Computed values

At the SevenNet-l3i5 (machine-learned potential) level, Ni₃Ge₂ [R-3m] shows a C44 of 49.45 GPa, a Voigt-Reuss-Hill Poisson ratio ν_VRH of 0.335, a longitudinal wave velocity of the polycrystalline aggregate of 5.108 km s⁻¹, a transverse wave speed cT in a polycrystalline solid of 2.543 km s⁻¹ and a Debye temperature derived from elastic moduli of 359.5 K.